crystal  system  functional  remark  result
(2×1)-reconstructed Si(100) surface with one Si–OH and one Si–H per dimer, all Si–OH on the same side of the row  N atom (in C6H19N3Sn; bonded to 2 C and Sn; one of 2 alike) of reacted Sn(NMe2)4 (split into C6H19N3Sn (with H from the slab, on Si) and C2H6N (on Si)), at a coverage of 0.85/nm²  r2SCAN on r2SCAN+rVV10 geometries  other products may be lower  ground-state partial charge on N from Bader analysis -1.28 e; net Bader charge of the core-ionized nitrogen atom, core-hole charge included -1.18 e; screening electrons gained by the adsorbate with the core hole (Bader count, which overstates charge transfer) 0.33; max–min spread in initial-state N 1s chemical shifts among like atoms 0.20 eV
the reaction CH3CH2OH* → CH3CHOH* + H* on Ru(0001) precovered with 1.3 PhEt per nm²  1.59 nm² cell, PhEt: ethylbenzene  harmonic transition-state theory on optB88-vdW//rev-vdW-DF2  the same calculation in rev-vdW-DF2 missed its lab check on clean surfaces' barriers; any barrier to entering the layer is left out  log10 of the probability of reaction per impinging gas molecule at 300 °C, provided the layer does not block it -4.3